Computed values

ScAsS in P4/nmm by r2SCAN meta-GGA => ε′(633 nm) 3.4, Im(ε) at 633 nm 12
Y4RuCu2In in R-3m by r2SCAN meta-GGA => ε′(633 nm) 1.2, Im(ε) at 633 nm 14
NbPt6Al in P4/mmm by r2SCAN meta-GGA => ε′(633 nm) 14, Im(ε) at 633 nm 33
Y2RuInC in P4/mmm by r2SCAN meta-GGA => ε′(633 nm) 2.8, Im(ε) at 633 nm 19